Computed values

Q: What does DFT (r2SCAN) give for an In atom (bonded to 6 O; 3.51 Å from the defect) at an O vacancy holding one H (charge -1; as H on metal; the missing O was bonded to 1 In, 1 Ga and 2 Zn; nearest metals Ga at 2.0 Å, In at 2.1 Å, Zn at 2.3 Å, Zn at 2.4 Å and In at 3.6 Å) in am-InGaZnO4 (remark: such values missed their lab check, which had only other elements; a learned potential made the glass; it may ionize in a larger cell; metals trap two of the electrons, and in HSE06 such forms are almost never as stable as charge +1)?
A: The quadrupole coupling C_Q of ¹¹⁵In is -142 MHz and the field-gradient asymmetry η is 0.56.